With optB88-vdW//rev-vdW-DF2, we obtain for the reaction Co(acac)2(g) + 2/3 Si3H8(g) → CoSi2(s) + 6/5 CH2CCCCH2(g) + 4 CO(g) + 109/15 H2(g) (acac: acetylacetonate) (remark: this method missed its lab check, putting depositions too far uphill) an electronic reaction energy of 8.80 eV, a reaction free energy with each gas at 1 bar (200 °C) of 0.27 eV, a reaction free energy with each gas at 1 bar (300 °C) of -1.19 eV and a reaction free energy with each gas at 1 bar (400 °C) of -2.67 eV.
With RPBE ΔSCF on r2SCAN+rVV10 geometries, we obtain for a W atom (in Cl4W; bonded to 4 Cl, and to Si and Ni of the surface) of reacted WCl5 (split into Cl4W (on Ni and Si) and Cl (on Si)) on bare Pnma-NiSi(010) (shortest cell edge along b) (adsorbate coverage of 0.89 per nm²) (remark: its lab check passed, but had no case like this; the thin slab distorts; the surface is metastable, as it has a lower form; its calibration, in a metal, may not carry over; other products may be lower; about the mean of a spin-split line; less sure for a transition metal in a compound) a core-level W 4f7/2 binding energy (from the Fermi level, calibrated to one measured line) of 31.88 eV.
Calculations on the reaction Ir(cyclo[CCH2CH2CHCHCH2CH2CH])(MeCp)* → Ir(MeCp)* + cyclo[CCH2CH2CHCHCH2CH2CH]* on Ir(111) precovered with 3.7 N per nm² (A = 1.61 nm²) with rev-vdW-DF2 (remark: this method missed its lab check on clean surfaces' barriers; an adsorbate's ring lies on the surface, and has nearly left its metal; DFT didn't follow the whole path) yield an activation barrier from the adsorbed reactant of 1.90 eV.
With r2SCAN+rVV10, we obtain for the etch step (*Si)2(*SiH)SiH + F2(g) → (*Si)2SiHF + *SiHF (F2 breaking the Si-Si dimer bond; biaxially strained by +2%) on Si(100)(2×1) with two H atoms per dimer (one on each Si) (in-plane cell area of 1.23 nm²) (remark: its k-points omit Γ, so the gap may be too wide) a highest occupied level of the slab (before the step, relative to vacuum) of -5.44 eV, a lowest unoccupied level of the slab (before the step, relative to vacuum) of -3.79 eV, a highest occupied level of the slab (after the step, with any gaseous product gone, relative to vacuum) of -5.73 eV and a lowest unoccupied level of the slab (after the step, with any gaseous product gone, relative to vacuum) of -4.07 eV.